Simulation summary

Q: What does MACE-MPA-0 (machine-learned potential) give for GeSi$_{13}$ [R3m]?
A: The enthalpy of formation is 0.00 eV atom⁻¹.

Task: estimate the DFT-PBEsol result for TiWNbC$_{2}$ [R3m].
Answer: enthalpy of formation -0.56 eV atom⁻¹

Q: What does DFT (LDA) give for PtCu$_{2}$Al [R3m] (remark: doubtful: it includes the strain energy of another functional's geometry)?
A: The enthalpy of formation is -0.41 eV atom⁻¹.

Q: What does SevenNet-l3i5 (machine-learned potential) give for PbS$_{2}$ [I4/mcm]?
A: The enthalpy of formation is -0.30 eV atom⁻¹.

Q: What does vdW-DF give for wurtzite Si$_{0.5}$Ge$_{0.5}$ [P6$_{3}$mc]?
A: The enthalpy of formation is 0.07 eV atom⁻¹.

Task: estimate the DFT-PBE result for V4Co7Ge6 [Im-3m] (remark: doubtful: it includes the strain energy of another functional's geometry).
Answer: enthalpy of formation -0.17 eV atom⁻¹

Task: estimate the DFT (LDA) result for RuNiSi [F-43m].
Answer: enthalpy of formation 0.03 eV atom⁻¹

Q: What does SevenNet-l3i5 (machine-learned potential) give for pyrite-type CuS$_{2}$ (Pbca prior to optimization) (remark: doubtful: it includes the strain energy of another functional's geometry)?
A: The enthalpy of formation is -0.10 eV atom⁻¹.

Task: estimate the rev-vdW-DF2 result for Ta$_{2}$Si$_{3}$C$_{5}$ [P3m1] (remark: doubtful: it includes the strain energy of another functional's geometry).
Answer: enthalpy of formation -0.09 eV atom⁻¹

Task: estimate the PBE+U result for KGdMo$_{2}$O$_{8}$ [P-1].
Answer: enthalpy of formation -2.58 eV atom⁻¹

Q: What does revPBE+D3(BJ) give for Zn$_{2}$SnGeO$_{6}$ [R3] (remark: doubtful: it includes the strain energy of another functional's geometry)?
A: The enthalpy of formation is -1.50 eV atom⁻¹.

Q: What does PET-OMAD-S (machine-learned potential) give for SnSiC2 [Pmm2] (remark: doubtful: it includes the strain energy of another functional's geometry)?
A: The enthalpy of formation is 0.69 eV atom⁻¹.

Task: estimate the DFT-r2SCAN result for PtPdNi$_{2}$ [P4mm] (remark: doubtful: it includes the strain energy of another functional's geometry).
Answer: enthalpy of formation -0.04 eV atom⁻¹

Q: What does DFT-r2SCAN give for Nd$_{2}$NiO$_{4}$ [I4/mmm] (remark: not the ground state; doubtful: it includes the strain energy of another functional's geometry)?
A: The enthalpy of formation is -2.89 eV atom⁻¹.

Task: estimate the revPBE result for KScZr$_{2}$O$_{6}$ [Pmm2] (remark: doubtful: it includes the strain energy of another functional's geometry).
Answer: enthalpy of formation -2.89 eV atom⁻¹

Q: What does PBE+U give for Na2TiMn3O8 [Cc]?
A: The enthalpy of formation is -2.22 eV atom⁻¹.